First-principles data

- Ir(hfac)(CO)2 adsorbed on Ir(211) precovered with 7.7 O per nm², 1.82 nm² cell, hfac: hexafluoroacetylacetonate: rev-vdW-DF2 minimum Ir(ads)-Ir(surf) bond distance 2.69 Å, minimum bond length from adsorbed-species carbon to surface iridium 2.15 Å, longest Ir–C bond in the adsorbed species 2.03 Å, longest C–O bond in the adsorbed species 1.27 Å, intra-adsorbate Ir–O bond length 2.13 Å, r_max(C–C), adsorbate-internal bonds 1.55 Å